DFT results

At the transition-state theory on rev-vdW-DF2//r2SCAN+rVV10 level, HfCl4 adsorbed on a full inhibitor layer of butanethiol (bound by BuSH → C4H9S* + ½ H2; 5.6 per nm²), less one molecule per cell, on bare Cu(110) (1.08 nm² cell) (remark: not checked against measurements; with estimated vibrations) shows a log10 of the rate constant for non-dissociative desorption in s⁻¹ at 150 °C of 12.9.
According to transition-state theory on HSE06-D3(BJ)//r2SCAN+rVV10, trichloro(cyclopentadienyl)hafnium adsorbed on a full inhibitor layer of acetylacetone (enol) (bound by Hacac + OH* → C5H7O2* + H2O; 3.3 per nm²), less one molecule per cell, on a-HfO2 with an OH site density of 6.7 sites/nm² (surface cell area 1.19 nm²) (remark: not checked against measurements; one patch of a glass that a learned potential made; with estimated vibrations) has a log10 of the rate constant for non-dissociative desorption in s⁻¹ at 150 °C of 11.3 and a log10 of the rate constant for non-dissociative desorption in s⁻¹ at 250 °C of 12.6.
At the transition-state theory on HSE06-D3(BJ)//r2SCAN+rVV10 level, tricarbonyl(trimethylenemethane)ruthenium adsorbed on a full inhibitor layer of phenol (bound by phenol + OH* → C6H5O* + H2O; 4.1 per nm²) on a-SiO2 with an OH site density of 4.1 sites/nm² (surface cell area 1.45 nm²) (remark: not checked against measurements; one patch of a glass that a learned potential made; the slab has a lower form; with estimated vibrations) shows a log10 of the rate constant for non-dissociative desorption in s⁻¹ at 150 °C of 12.4.
At the transition-state theory on r2SCAN+rVV10 level, Si2Cl6 adsorbed on a full inhibitor layer of aniline (bound by aniline → C6H6N* + ½ H2; 4.5 per nm²), less one molecule per cell, on TiN(100) (clean surface) (surface cell area 1.78 nm²) (remark: not checked against measurements; it binds more strongly between the inhibitors; rates may be too high at low temperature; with estimated vibrations) shows a log10 of the rate constant for non-dissociative desorption in s⁻¹ at 250 °C of 13.0.